Computed values

Within r²SCAN-D4/SMD//B3LYP-D4, the formation of SiF(OH)(SiH3)2 and SiH4 from HF and Si(OH)(SiH3)3 in aqueous solution (undissociated molecules at 1 mol/L in pure water, no explicit solvent) (remark: checked against only a few measurements; the continuum hydrates HF too weakly) is found to have a Gibbs energy of reaction at 25 °C of -126.1 kJ/mol.
Within HSE06, a Si atom (bonded to 4 O at 1.58 to 1.61 Å; 5.4 Å into the amorphous SiO2 from the interface) in a stack of SiO2/GaN(1-100) interface (remark: one small model of the interface) is found to have an intrinsic-atomic-orbital (IAO) charge of Si (ground state) of 1.86 e.
the reaction (EtCp)* → cyclo[C(CHCH3)CHCHCHCH]* + H* on Al/Ni-terminated NiAl(110) was studied in RPBE//rev-vdW-DF2, where its activation barrier from the adsorbed reactant equals 0.95 eV.
Within r2SCAN, an O atom (neighbours Ga at 1.95 Å (which has 5 O), Zn at 1.99 Å (4 O), In at 2.13 Å (6 O); 3.48 Å from the defect) at an O vacancy (charge 0; the missing O was bonded to 1 In and 2 Ga; nearest metals In at 1.4 Å, Ga at 2.0 Å, Ga at 2.5 Å, Zn at 3.5 Å and Ga at 3.5 Å) in amorphous In-Ga-Zn oxide (In:Ga:Zn = 2:3:1) (remark: not checked against measurements; a learned potential made the glass; with the core hole its sign may differ) is found to have an initial-state O 1s binding-energy shift (relative to its element's mean in the defect-free film) of 0.12 eV and an initial-state O 1s binding-energy shift (relative to the same atom without the defect) of -0.43 eV.
Within ωB97M-V/SMD//B3LYP-D4, the aqueous reaction Si(OH)2NH(SiH2NH)3 (ring cluster model of silicon nitride) + HF with Si–N cleavage at Si(OH)2-NH (3 further explicit waters, etchant at 1 mol/L, associative path) (remark: this method missed its lab check) is found to have an electronic energy of the reactant complex relative to the separated reactants of -36.4 kJ/mol, an electronic energy of the first transition state relative to the separated reactants (Si-F forms) of -15.2 kJ/mol, an electronic energy of the first intermediate relative to the separated reactants (adduct) of -72.5 kJ/mol, an electronic energy of the second intermediate relative to the separated reactants (adduct) of -75.3 kJ/mol, an electronic energy of the second transition state relative to the separated reactants (Si-N breaks) of -56.0 kJ/mol and an electronic energy of the product complex relative to the separated reactants of -89.5 kJ/mol.
Within PBE0-D3(BJ)/SMD//B3LYP-D4 with no outer waters, the aqueous equilibrium [Pt(H2O)4]²⁺ + NO3⁻ ⇌ [Pt(NO3)(H2O)3]⁺ + H2O (ligand, in any protonation state: nitrate) (remark: the same calculation in ωB97M-V/SMD missed its lab check; the method's mean absolute error on like measurements is 8.8 log units) is found to have a log10 of the binding constant at 25 °C of 5.2.
the gas-phase dissociation Co(CO)2(NO)(N2)⁻ (in loosely held pieces) → Co(CO)2(N2) + NO⁻ was studied in ωB97M-V//ωB97X-D3(BJ) (remark: not checked against measurements; spin-contaminated), where its dissociation energy at 0 K equals 2.71 eV.
Within r²SCAN + transition-state theory with a kT/h prefactor, a Si dangling bond backed by two C and one N near the nitrided SiO2/4H-SiC(11-20) interface (0.6 Å into the 4H-SiC from interface 2, total charge 0, reaction: Si-H + H2O → Si-OH + H2) (remark: one path at one site in one model; an end point may not be fully relaxed; not checked against measurements) is found to have a log10 of the zero-point-corrected forward rate per second (at 125 °C) of 8.3, a log10 of the zero-point-corrected forward rate per second (at 400 °C) of 10.4, a log10 of the zero-point-corrected reverse rate per second (at 125 °C) of -19.8 and a log10 of the zero-point-corrected reverse rate per second (at 400 °C) of -6.2.
the aqueous conversion of [CoF3(H2O)3] (octahedral, singlet) to [CoF3(H2O)2] (trigonal bipyramidal, quintet) (balanced by liquid water) was studied in LC-ωPBE-D3(BJ)/SMD//B3LYP-D4 with no outer waters (remark: not checked against measurements), where its standard Gibbs energy change at 25 °C equals -13.6 kJ/mol.
Within r²SCAN+rVV10, the band of the antisymmetric Ru-O stretch of O bonded to three Ru (8 modes per cell) on Ru(0001), with a quarter layer of O in hcp hollows (2×2) (1.0 nm² cell) (remark: such values missed their lab check in r2SCAN+rVV10) is found to have a harmonic wavenumber of the band's lowest mode of 407 cm-1 and a harmonic wavenumber of the band's highest mode of 429 cm-1.
the gas-phase dissociation BMe2(NH3) → BMe2 + NH3 was studied in PBE0-D3(BJ)//ωB97X-D3(BJ) (remark: not checked against measurements), where its bond dissociation energy at 0 K equals 0.90 eV.
An O atom (of a hydroxyl; neighbours Ga at 1.90 Å (which has 4 O), Zn at 1.99 Å (4 O); H at 0.966 Å; 0.97 Å from the defect) at interstitial H (charge +1; as a hydroxyl; nearest metals Ga at 2.4 Å, Zn at 2.5 Å, Zn at 2.6 Å, Zn at 3.1 Å and Ga at 3.2 Å) in amorphous multicomponent oxide with In, Ga and Zn cations in a mole ratio of 5:1:3 was studied in HSE06 on r²SCAN geometries (remark: such values missed their lab check; a learned potential made the glass; includes a lasting rearrangement of the glass; the sign means little, as η is near 1), where its quadrupole coupling C_Q of ¹⁷O equals 7.22 MHz and its field-gradient asymmetry η equals 0.96.